Computed values

decomposition CH2NCH* → CH2NC* + H* over Si-terminated IrSi(011), indexed with b < a < c by rev-vdW-DF2 -> C–H distance in the transition state, breaking bond 1.49 Å, magnitude of the imaginary frequency at the transition state in the rigid-slab approximation 611 cm⁻¹, Bader charge on the adsorbate in the transition state (net) -0.82 e, zero-point energy correction to the forward activation energy -0.14 eV
reaction C2H4* + O* → CH2CH* + OH* on the W(110) surface by rev-vdW-DF2 -> C–H distance in the transition state, breaking bond 1.66 Å, forming H-O bond distance at the TS 1.28 Å, magnitude of the imaginary frequency at the transition state in the rigid-slab approximation 1493 cm⁻¹, Bader charge on the adsorbate in the transition state (net) -1.79 e, zero-point energy correction to the forward activation energy -0.14 eV
the reaction HCOO* → CO2* + H* on Mo(110) by rev-vdW-DF2 -> C–H distance in the transition state, breaking bond 1.59 Å, magnitude of the imaginary frequency at the transition state in the rigid-slab approximation 775 cm⁻¹, Bader charge on the adsorbate in the transition state (net) -1.40 e, zero-point energy correction to the forward activation energy -0.17 eV
loss of one H atom from adsorbed CH2NH2 to the Ru(10-11) surface, leaving CHNH2* and H* by rev-vdW-DF2 -> C–H distance in the transition state, breaking bond 1.57 Å, magnitude of the imaginary frequency at the transition state in the rigid-slab approximation 914 cm⁻¹, Bader charge on the adsorbate in the transition state (net) -0.27 e, zero-point energy correction to the forward activation energy -0.12 eV
the reaction CH3OH* → CH2OH* + H* on Ni-terminated δ-Ni2Si(100) (axes b < a < c) by rev-vdW-DF2 -> C–H distance in the transition state, breaking bond 1.61 Å, magnitude of the imaginary frequency at the transition state in the rigid-slab approximation 942 cm⁻¹, Bader charge on the adsorbate in the transition state (net) -0.14 e, zero-point energy correction to the forward activation energy -0.16 eV
loss of one H atom from adsorbed Rh(CH2CHCHCH2) to the Rh(111) surface, leaving Rh(CH2CHCCH2)* and H* by rev-vdW-DF2 -> C–H distance in the transition state, breaking bond 1.53 Å, magnitude of the imaginary frequency at the transition state in the rigid-slab approximation 756 cm⁻¹, Bader charge on the adsorbate in the transition state (net) -0.05 e, zero-point energy correction to the forward activation energy -0.16 eV
CH2CHC* → CHCHC* + H* on the Si-terminated Mo3Si(110) surface by rev-vdW-DF2 -> C–H distance in the transition state, breaking bond 1.43 Å, magnitude of the imaginary frequency at the transition state in the rigid-slab approximation 835 cm⁻¹, Bader charge on the adsorbate in the transition state (net) -1.95 e, zero-point energy correction to the forward activation energy -0.14 eV
the reaction (CH3)3CNH2* → CH3C(CH2)(CH3)NH2* + H* on Ir(111) by rev-vdW-DF2 -> C–H distance in the transition state, breaking bond 1.48 Å, magnitude of the imaginary frequency at the transition state in the rigid-slab approximation 833 cm⁻¹, Bader charge on the adsorbate in the transition state (net) 0.23 e, zero-point energy correction to the forward activation energy -0.14 eV
reaction CH3N(CH3)CHO* + O* → CH3N(CH3)CO* + OH* on the Cu(111) surface by rev-vdW-DF2 -> C–H distance in the transition state, breaking bond 1.40 Å, forming H-O bond distance at the TS 1.24 Å, magnitude of the imaginary frequency at the transition state in the rigid-slab approximation 1300 cm⁻¹, Bader charge on the adsorbate in the transition state (net) -1.01 e, zero-point energy correction to the forward activation energy -0.17 eV
CH3CH* dissociation to CH3C* + H* on the NiAl(110) surface exposing both Al and Ni by rev-vdW-DF2 -> C–H distance in the transition state, breaking bond 1.58 Å, magnitude of the imaginary frequency at the transition state in the rigid-slab approximation 735 cm⁻¹, Bader charge on the adsorbate in the transition state (net) -1.15 e, zero-point energy correction to the forward activation energy -0.12 eV
reaction Ni(Me-amd)* → Ni(CH3NC(CH3)NCH2)* + H* on Ni/Si-terminated NiSi(111), Me-amd: N,N'-dimethylacetamidinate by rev-vdW-DF2 (remark: the barrier may be too low, as DFT didn't follow the whole path) -> C–H distance in the transition state, breaking bond 1.69 Å, magnitude of the imaginary frequency at the transition state in the rigid-slab approximation 849 cm⁻¹, Bader charge on the adsorbate in the transition state (net) -0.72 e, zero-point energy correction to the forward activation energy -0.16 eV
CH3C(CH2)OH* dissociation to CH3C(CH)OH* + H* on the RhAl(110) surface exposing both Al and Rh by rev-vdW-DF2 -> C–H distance in the transition state, breaking bond 1.68 Å, magnitude of the imaginary frequency at the transition state in the rigid-slab approximation 748 cm⁻¹, Bader charge on the adsorbate in the transition state (net) -0.59 e, zero-point energy correction to the forward activation energy -0.15 eV
the reaction CH2CH* → CH2C* + H* on Si-terminated NiSi2(111) by rev-vdW-DF2 -> C–H distance in the transition state, breaking bond 1.79 Å, magnitude of the imaginary frequency at the transition state in the rigid-slab approximation 924 cm⁻¹, Bader charge on the adsorbate in the transition state (net) -1.77 e, zero-point energy correction to the forward activation energy -0.16 eV
reaction Ti(Cp)* → Ti(cyclo[CCHCHCHCH])* + H* on Si/Ti-terminated C54-TiSi2(131) (axes a < b < c) by rev-vdW-DF2 -> C–H distance in the transition state, breaking bond 1.71 Å, magnitude of the imaginary frequency at the transition state in the rigid-slab approximation 976 cm⁻¹, Bader charge on the adsorbate in the transition state (net) 0.20 e, zero-point energy correction to the forward activation energy -0.15 eV
loss of one H atom from adsorbed CH3N(CH)CHCN(CH3)CH3 to the Co(0001) surface, leaving CH3N(CH)CHCN(CH2)CH3* and H* by rev-vdW-DF2 -> C–H distance in the transition state, breaking bond 1.48 Å, magnitude of the imaginary frequency at the transition state in the rigid-slab approximation 1010 cm⁻¹, Bader charge on the adsorbate in the transition state (net) -1.00 e, zero-point energy correction to the forward activation energy -0.17 eV
the reaction C2H2* → CHC* + H* on Ni(111) by rev-vdW-DF2 -> C–H distance in the transition state, breaking bond 1.77 Å, magnitude of the imaginary frequency at the transition state in the rigid-slab approximation 770 cm⁻¹, Bader charge on the adsorbate in the transition state (net) -0.64 e, zero-point energy correction to the forward activation energy -0.15 eV